{"formula": "α-cristobalite SiO₂(101) slab with single (Q3) silanols at a coverage of 4.9 nm⁻²", "case": "O atom (in C2H6O2Si; bonded to C and Si; accepting an H bond from O; one of 2 alike) of the adsorbed product of the step O-Si(nPr)(OMe)2* + H → O-Si(OMe)2* + C3H8 (earlier: Si(nPr)(OMe)3 binds at O-H and loses OMe as MeOH), areal coverage of 0.61 per square nanometer", "xc": "r2SCAN on r2SCAN+rVV10 geometries", "remark": "the product may have lower forms", "ground-state partial charge on O from Bader analysis [e]": -1.38, "Bader charge of O with the core hole (hole charge included) [e]": -0.80, "number of electrons gained by the adsorbate on core-hole formation from Bader analysis, which overestimates the charge transfer": 0.13, "max–min spread in initial-state O 1s chemical shifts among like atoms [eV]": 0.09}
{"formula": "a-InGaZnO₄ at a low density of 4.75 g/cm³", "case": "Ga atom (bonded to 4 O; 2.26 Å from the defect) at interstitial H (charge -1; as a hydroxyl; nearest metals Ga at 2.3 Å, Zn at 2.4 Å, In at 2.6 Å, Zn at 2.9 Å and In at 3.0 Å)", "xc": "HSE06 on r2SCAN geometries", "remark": "such values missed their lab check; a learned potential made the glass; metals trap two of the electrons, and in HSE06 such forms are almost never as stable as charge +1", "quadrupole interaction constant C_Q of the ⁷¹Ga nucleus [MHz]": -19.2}